Calculated properties

- Ag2HgRhF8 [P2/m]: r2SCAN net magnetic moment μ 0.08 μB per atom
- EuIn2 [P6_3/mmc]: r2SCAN net magnetic moment μ 2.34 μB per atom
- HfTiAs [Pnma]: r2SCAN net magnetic moment μ 0.00 μB per atom
- Cu2O(SeO4) [C2/c]: r²SCAN+U net magnetic moment μ 0.00 μB per atom
- Mn2ZnC [P6_3/mmc]: r2SCAN net magnetic moment μ 0.00 μB per atom
- SrTi4O8 [C2/m]: r²SCAN+U net magnetic moment μ 0.00 μB per atom
- V3Mn2 [P4/mmm]: r2SCAN net magnetic moment μ 0.03 μB per atom
- Li4CrNbTe2O12 [P1]: r2SCAN net magnetic moment μ 0.15 μB per atom